Formula; Space group; Functional; Remark; Result
C2H6Hg; P21/c; LDA; -; computed band gap 3.92 eV
C8H18N2O4; C2/m, #12; PET-OMat-S+D3(BJ) (machine-learned potential); without LO-TO splitting; top optical phonon 3075 cm-1